{"compound": "amorphous ternary oxide containing gallium and zinc in a mole ratio of 1 to 5", "system": "O atom (bonded to 1 Ga and 3 Zn at 1.87 to 2.09 Å) (the lower in coupling of 2 such), defect-free, quenched sample 4", "method": "HSE06 on r2SCAN geometries", "remark": "such values missed their lab check; a learned potential made the glass", "NQCC C_Q for ¹⁷O [MHz]": 2.29}
{"compound": "an extra Mg atom in amorphous NbN", "system": "relaxed from the largest voids, mean over sites", "method": "r²SCAN", "remark": "this method missed its lab check; a learned potential made the glass; an estimate, as the glass settled further at some sites; the glass settled further at some sites; single hops understate the barrier to diffusion", "saddle-point energy of the lowest-barrier hop relative to bulk Mg [eV]": 1.60}
{"compound": "(100)-oriented molybdenum with 7.6 × 10¹⁴ chlorine atoms/cm² added to its bare surface", "system": "recoil ejection of Cl from the surface, kick along the outward normal to the Cl atom, which has 2 Cl-Mo bonds to the surface and is outermost, 0.79 nm² cell at 0 K, one trajectory after a recoil of 4.761 eV", "method": "r2SCAN molecular dynamics", "perpendicular kinetic energy E_⊥ of Cl at 10.32 fs [eV]": 3.98, "perpendicular kinetic energy E_⊥ of Cl at 22.79 fs [eV]": 2.79, "perpendicular kinetic energy E_⊥ of Cl at 37.9 fs [eV]": 1.85, "perpendicular kinetic energy E_⊥ of Cl at 53.11 fs [eV]": 1.32, "perpendicular kinetic energy E_⊥ of Cl at 74.75 fs [eV]": 0.96}
{"compound": "monoclinic ZrO2(001) hydroxylated to 7.5 bridged OH groups/nm²", "system": "C atom (in C6H18N3Zr; bonded to 3 H and N; one of 6 alike) of the adsorbed product of the step O-H* + Zr(NMe2)4 → O-Zr(NMe2)3* + HNMe2, coverage 0.93 per nm²", "method": "r2SCAN+rVV10", "remark": "the product may have lower forms", "bond length d(C-H) [Å]": 1.10, "bond length d(C-N) [Å]": 1.44, "height relative to the topmost heavy atom of the surface before adsorption [Å]": 2.5}